second intermediate in the aqueous cleavage of the Si-C bond of SiF3-CH2Cl (a cluster model of a low-k film, as made or after a plasma) by HF2⁻, 3 further explicit waters, etchant at 1 mol/L, associative path; at this point: adduct; ωB97M-V/SMD//B3LYP-D4; bond order (Wiberg) of the Si–C linkage to the departing fragment 0.65; IAO partial charge of the central Si 1.91 e; IAO charge q(C) of the leaving atom -0.68 e
GaAlSb2 (P-4m2), Bi on Al's site, an ordered alloy; HSE06; minimum stable charge q_min 0.00 e
S substituting for Al at the Σ5 (310)[001] symmetric tilt grain boundary in θ-CuAl2, 1.1 solute atoms per nm²; PBEsol + Landauer transport (remark: the same calculation in r2SCAN missed its lab check on pure metals' clean boundaries; may include another fault beside the boundary; may not be converged); added area-specific resistance vs. the undoped boundary 0.19 fΩ m²; specific resistance 0.637 fΩ m²; ⟨R⟩, average electron reflection probability 37.9 %; Landauer–Büttiker conductance per unit area 0.5943 ×10¹⁵ S/m²
the reactant complex of the gas-phase reaction Ru(C2H5)Cp(CO)2 + SiCl(OSiH3)3 → Ru(C2H5)Cl(CO)2 + Si(OSiH3)3(cyclo[CHCHCHCHCH]), singlet; second reactant: a molecular model of a chloride; surface modeled: silica; ωB97X-D3(BJ); Si-C bond distance (bond that forms during the reaction) 4.32 Å; Si-C Mayer bond order (bond formed by the reaction) 0.00
TS of the gas-phase ligand exchange RhCl3 + SiH3N(CH3)2 → Rh(N(CH3)2)Cl2 + SiH3Cl, triplet path; ωB97X-D3(BJ); interatomic distance R(Si-Cl) of the incipient bond 2.16 Å; Mayer's bond order for the nascent silicon-chlorine bond 0.85
amorphous In-Ga-Zn oxide (In:Ga:Zn = 3:1:1), O atom (bonded to 4 In; 3.37 Å from the defect) at interstitial H (charge -1; as a hydroxyl; nearest metals In at 2.7 Å, In at 2.7 Å, In at 2.7 Å, In at 2.8 Å and Ga at 3.1 Å); LAK on r2SCAN geometries (remark: such values missed their lab check; a learned potential made the glass; metals trap two of the electrons, and in HSE06 such forms are almost never as stable as charge +1; includes a lasting rearrangement of the glass); NQCC C_Q for ¹⁷O -2.98 MHz
aqueous cleavage of the Si-H bond of SiH2(NH2)-H (a cluster model of hydrogen-rich nitride or polysilazane) by F⁻, 3 further explicit waters, etchant at 1 mol/L, associative path; PBE0-D3(BJ)/SMD//B3LYP-D4 (remark: this method missed its lab check); maximum Gibbs energy rise from the reactants or any minimum to a later transition state at 25 °C 65.1 kJ mol⁻¹; log10 of the reaction rate per bond in 1/s from the Eyring equation at 25 °C with 1 M etchant 1.4
amorphous Ga2O3, O atom (neighbours Ga at 1.75 Å (which has 4 O), Ga at 1.82 Å (3 O); 2.9 Å from the defect) at an O vacancy holding one H (charge -1; as H on metal; the missing O was bonded to 3 Ga; nearest metals Ga at 1.9 Å, Ga at 1.9 Å, Ga at 2.0 Å, Ga at 2.6 Å and Ga at 3.2 Å); HSE06 ΔSCF on r2SCAN geometries (remark: not checked against measurements; a learned potential made the glass; metals trap two of the electrons; without the cell's charged background, about 0.2 eV higher per unit of positive charge); O 1s core-level binding energy shift relative to the O average in the defect-free film -0.89 eV
interstitial C near the SiO2 interfaces with the +c and −c polar faces of 4H-SiC (interface model 3), 5.4 Å into the 4H-SiC from interface 2, the C face, (000-1), of 4H-SiC against SiO2, bonded to 1 C + 2 Si at charge +2, bonded to 4 Si at charge -2; HSE06 (remark: one site in one model); net spin magnetic moment in charge state 0 2 μB; C–C bond length, the shortest bond of the C atom, in charge state 0 1.359 Å; atomic charge of C in the intrinsic atomic orbital basis, charge state 0 -0.62 e; largest Hirshfeld-projected spin on any one atom, an C atom, charge state 0 0.54 μB
amorphous InGaZnO4 with a low mass density of 5.24 g cm⁻³, O atom (bonded to 2 Ga and 1 Zn; 3.59 Å from the defect) at an O vacancy with one H 2.5 Å away (charge -1; as H on metal; the missing O was bonded to 1 In and 2 Zn; the metals nearest to the vacant site are Zn at 1.2 Å, In at 1.9 Å, Zn at 2.8 Å, Ga at 3.1 Å and Ga at 3.4 Å); r2SCAN (remark: not checked against measurements; a learned potential made the glass; metals trap two of the electrons, and in HSE06 such forms are almost never as stable as charge +1; without the cell's charged background, about 0.2 eV higher per unit of positive charge; with the core hole its sign may differ); initial-state contribution to the O 1s binding energy shift from the average over O atoms in the defect-free film 0.97 eV; defect-induced initial-state shift in the O 1s binding energy of the same atom 0.52 eV
bare W(110), O atom (bonded to H and O, and to W of the surface) of intact adsorbed H2O2, coverage 0.88 per nm²; PBEsol ΔSCF on r2SCAN+rVV10 geometries (remark: its lab check passed, but had no case like this; at best metastable, as a reacted form is lower); O 1s core-level binding energy relative to E_F (calibrated against one experimental peak) 533.12 eV
Ge(111), with one H on each top Ge atom, etch step (*Ge)3Ge(NH2) + HCl(g) → (*Ge)2GeCl(NH2) + *GeH (HCl breaking the Ge-Ge back bond), 1.25 nm² cell; transition-state theory on r2SCAN+rVV10 (remark: this method missed its lab check on barriers; a higher saddle may lie on the way); log10 of the rate per empty site in s⁻¹ for gas-phase reactant at 1 Torr crossing the barrier at 25 °C -18.8; log10 of the rate per empty site in s⁻¹ for gas-phase reactant at 1 Torr crossing the barrier at 250 °C -9.7; log10 of the rate per empty site in s⁻¹ for gas-phase reactant at 1 Torr crossing the barrier at 600 °C -4.7; log10 k (k in s⁻¹) at 25 °C, starting from the adsorbed state -18.1; log10 k (k in s⁻¹) at 250 °C, starting from the adsorbed state -4.7; log10 k (k in s⁻¹) at 600 °C, starting from the adsorbed state 2.5
α-quartz SiO2(0001) with 9.7 geminal silanols per nm² after substituting F for 9.7 OH per nm², one impact of a neutral 50 eV Ar atom, incident along the normal, on a line that passes 1.19 Å from F 1.3 Å above the top and 1.39 Å from Si at the top, slab at 0 K, at the moment of the greatest force on the projectile; RPBE on r2SCAN geometries (remark: not checked against measurements; one trajectory, not a mean); potential energy relative to the slab at rest and the projectile at infinity 24.41 eV
gaseous Mo(C6H6)(CO)2, name: (benzene)dicarbonylmolybdenum; G0W0@ωB97X-D3(BJ)//ωB97X-D3(BJ) (remark: not checked against measurements); IE of occupied level 13, numbered from the top with degenerate levels merged 18.0 eV; IE of occupied level 14, numbered from the top with degenerate levels merged 20.2 eV; IE of occupied level 15, numbered from the top with degenerate levels merged 24.2 eV; IE of occupied level 16, numbered from the top with degenerate levels merged 26.9 eV; IE of occupied level 17, numbered from the top with degenerate levels merged 33.2 eV
pristine Si0.5Ge0.5(100) with buckled dimers in a p(2×2) arrangement, C atom (in C2H6N; bonded to 3 H and N; one of 2 alike) of reacted Sn(NMe2)4 (split into C6H18N3Sn (on Ge and Si) and C2H6N (on Si)), coverage 0.82 per nm²; r2SCAN ΔSCF on r2SCAN+rVV10 geometries (remark: not checked against measurements; one random arrangement of the alloy; other products may be lower); ΔBE(C 1s) relative to C bound to 3 H and N in TDMASn vapor -0.59 eV; initial-state term of the carbon 1s core-level shift (CLS), taking carbon bonded to 3 H and N in an isolated Sn[N(CH₃)₂]₄ molecule as zero 1.06 eV; relaxation contribution to the C 1s BE shift relative to C bonded to 3 H and N in the free Sn(NMe2)4 molecule -1.65 eV
the reaction HCOOH* → HCO* + OH* on Ru(10-15) precovered with 1.8 acac per nm², 1.69 nm² cell, acac: acetylacetonate; r2SCAN+rVV10//rev-vdW-DF2 (remark: the same calculation in rev-vdW-DF2 missed its lab check on clean surfaces' barriers; the clean surface's value is doubtful; the clean surface's cell may differ in width); transition-state destabilization relative to the clean surface, both energies referenced to the gas (positive = less stable) -0.29 eV